Calculations on a neutral Al vacancy defect (Vac_{Al}) in orthorhombic perovskite scandium orthoaluminate (Al-rich chemical potentials) with r2SCAN yield an energy of formation of 13.07 eV.

Calculations on a neutral N vacancy defect (Vac_{N}) in CaLa2NSn in P4/mmm (N-rich chemical potentials) with r²SCAN+rVV10 yield an energy of formation of 4.35 eV.

With r2SCAN, we obtain for a neutral S vacancy defect (Vac_{S}) in K2Pd3S4 in Fddd (S-rich chemical potentials) an energy of formation of 2.04 eV.

Calculations on a neutral S vacancy in LiInS2 in R-3m (S-rich) with r²SCAN+rVV10 yield an energy of formation of 3.02 eV.